Simulation summary

crystal  symmetry  case  method  remark  result
cubic K3Sb  Fm-3m  Sn on Sb's site  HSE06  -  transition level above valence band (+1/0) 0.53 eV; transition level below conduction band (+1/0) 0.94 eV; transition level above valence band (0/-1) 1.16 eV; transition level below conduction band (0/-1) 0.31 eV
BaSO4 (barium sulfate)  Pnma  K substituting for Ba  DD-RSH-CAM  further charges may be stable  transition level above valence band (0/-1) 2.19 eV; transition level below conduction band (0/-1) 8.47 eV
Mg2(SeO3)F2  Pnma  Cl substituting for O, direct coordinates 0.16 0.25 0.1, Wyckoff symbol 4c  r2SCAN with HSE06 band edges  -  transition level above valence band (+1/0) 3.07 eV; transition level below conduction band (+1/0) 3.74 eV; transition level above valence band (0/-1) 4.33 eV; transition level below conduction band (0/-1) 2.48 eV
zircon-type scandium vanadate  I4_1/amd  Zr substituting for Sc  HSE06  further charges may be stable  transition level above valence band (+1/0) 3.52 eV; transition level below conduction band (+1/0) 0.73 eV
Sr(SCN)2 (strontium thiocyanate)  C2/c  Cl substituting for S  HSE06  -  transition level above valence band (+1/-1) 1.66 eV; transition level below conduction band (+1/-1) 3.35 eV
Y2Mo3O12 (yttrium molybdate)  Pba2  O self-interstitial  HSE06  -  transition level above valence band (+2/+1) 0.68 eV; transition level below conduction band (+2/+1) 4.35 eV; transition level above valence band (+1/0) 1.58 eV; transition level below conduction band (+1/0) 3.46 eV; transition level above valence band (0/-2) 3.22 eV; transition level below conduction band (0/-2) 1.82 eV
Li4InAsO6  C2  Si on As's site  r2SCAN with HSE06 band edges  further charges may be stable  transition level above valence band (0/-1) 1.63 eV; transition level below conduction band (0/-1) 3.27 eV
C6H5Cl2NaO4S  P2_1/c  Cl vacancy, 4e site (0.42, 0.69, 0.92)  r2SCAN+rVV10 with HSE06 band edges  -  transition level above valence band (0/-1) 3.71 eV; transition level below conduction band (0/-1) 1.09 eV